Calculated properties

Q: What does HSE06 give for In on Si's site with added H near the interface of SiO2 on Si(001) (model 3) (3.4 Å into the Si from interface 1) (remark: one site in one model; shallow levels aren't counted)?
A: The stable charge across the gap of Si is 0.00 e.